Simulation summary

Formula, Symmetry, Case, Functional, Result
SrCaPBr, P4/mmm, "neutral Br_i, supercell size: 32 atoms, reference: pure elements", MACE-MPA-0 (machine-learned potential), formation energy -0.64 eV
CdMnCl4, C2/m, -, LDA, lowest zone-centre optic mode frequency (negative when imaginary) 57.17 cm^-1